Computed values

formula & case & method & remark & lattice constant a (taken from the isolated layer and kept fixed) [Å] & binding energy per pair of adjacent layers [meV/Å²] & change in electrostatic potential from the bottom vacuum to the top vacuum [mV] & vertical electric polarisation P_2D (upwards taken as positive) [pC/m] \\
\hline
5-layer stack of WS2 in AbA CaC BcB CaC AbA stacking & stacking order: bottom → top, anions: uppercase & rev-vdW-DF2 & not checked against measurements & 3.170 & 22.54 & 0.0 & 0.000 \\